First-principles data

Ru3B (Cmcm), (110) surface, 8.0 Å film by r2SCAN+D3(BJ)-ATM+SOC => calculated band gap 0.00 eV
Zr3Ti2S10 (C2/m), sheet, 2 layers by HISS => calculated band gap 1.77 eV
Sc3Te4 (C2/m), (001) surface, 6.3 Å film by r2SCAN => calculated band gap 0.00 eV
spinel tin nitride by DD-RSH-CAM => calculated band gap 1.87 eV [observed: band gap = 1.55 eV (γ, spinel)]
cubic LiMoOsAl (110) surface (F-43m), 6.4 Å thick film by MS-PBEl => calculated band gap 0.00 eV
HfRuPtSi2 (I-4m2) by HSE06 => calculated band gap 0.00 eV
monoclinic MoTlOI<sub>4</sub> (C2), 2D sheet, 3-layer by HSE06 (remark: not the ground state) => calculated band gap 1.05 eV
tetragonal TiNbZn<sub>6</sub> (P4/mmm) by HSEsol => calculated band gap 0.00 eV
Zr2CoS4 (Cm), (010) surface, 3.6 Å film by HSE06 => calculated band gap 1.40 eV
MgFe<sub>6</sub>Ge<sub>4</sub>, (0001) thin film, thickness ≈ 13 Å, indices referred to the ordered cell, Sn substituted for the outermost Ge by HSE06 => calculated band gap 0.00 eV
Zr5Cu2Al (I4/mmm), (100) surface, 10.7 Å film by HSE06 => calculated band gap 0.00 eV
orthorhombic Sr<sub>2</sub>PbGe<sub>2</sub> (Cmmm) by rev-vdW-DF2 => calculated band gap 0.00 eV
rhombohedral ZrBrCl (R3m), 2D sheet, 4-layer by HSE06+D3(BJ) => calculated band gap 0.35 eV
monoclinic ordered Hf<sub>0.8</sub>Zr<sub>0.2</sub>Se<sub>2</sub> (C2/m), 2D sheet, 2-layer by LDA => calculated band gap 0.36 eV
tetragonal Ti<sub>5</sub>Fe<sub>4</sub>Ga (P4/mmm) by r2SCAN+rVV10 => calculated band gap 0.00 eV
tetragonal Nb<sub>5</sub>Mo (P4/mmm) by HSE06 => calculated band gap 0.00 eV
orthorhombic V<sub>9</sub>Cu (010) surface (Cmmm), 4.0 Å thick film by HSE03 => calculated band gap 0.00 eV
orthorhombic CsRbPtBi<sub>2</sub> (Cmcm) by PBE0 => calculated band gap 1.60 eV
Fe9Al2In10 (C2) by HSE06 => calculated band gap 0.00 eV
Y2CuTe, (010) film, about 11 Å thick (on the ordered crystal's own axes), with S for the outermost Te by PBEsol+SOC => calculated band gap 0.00 eV
orthorhombic LaRu<sub>2</sub>AlO<sub>6</sub> (Pmn2<sub>1</sub>) by r2SCAN => calculated band gap 0.00 eV
rhombohedral Y<sub>2</sub>C<sub>3</sub>N<sub>6</sub> (R-3c) by CAM-B3LYP => calculated band gap 8.24 eV
orthorhombic copper germanium selenide (Cu<sub>2</sub>GeSe<sub>3</sub>) (Cmc2<sub>1</sub>), (100) facet, 11.7 Å thick film by HSE06 => calculated band gap 1.37 eV [observed: bulk Cu2GeSe3 (Imm2): band gap = 0.78 eV (direct)]
tetragonal La<sub>2</sub>AsSe (110) surface (P4/mmm), 9.1 Å thick film by optB88-vdW => calculated band gap 0.00 eV
monoclinic CaMgSn<sub>2</sub>P<sub>4</sub>O<sub>16</sub> (C2/m) by r2SCAN0 => calculated band gap 6.31 eV
Mn<sub>2</sub>Rh<sub>3</sub>Ge, (010) thin film, ≈13-Å-thick layer, indices in the ordered crystal's lattice basis by HSEsol => calculated band gap 0.00 eV
monoclinic ordered Hf<sub>0.5</sub>Zr<sub>0.5</sub>Mo<sub>2</sub>O<sub>8</sub> (Pm) by DD-r2SCANH => calculated band gap 5.89 eV
LaY<sub>4</sub>Al<sub>2</sub>, (11-20) thin film, thickness ≈ 8 Å, indices referred to the ordered cell, Ga substituted for the outermost Al by HSE06 => calculated band gap 0.00 eV
tetragonal Y<sub>4</sub>Au<sub>5</sub>In (P4/mmm) by HSE03 => calculated band gap 0.00 eV
orthorhombic BeZnS<sub>2</sub> (010) surface (Pmc2<sub>1</sub>), 12.5 Å thick film by r2SCAN => calculated band gap 3.61 eV
K2ScSbTe4 (P2/m) by HSE06 => calculated band gap 1.67 eV
CsMo3Te3, (10-10) film, about 9 Å thick by HSE06 => calculated band gap 0.00 eV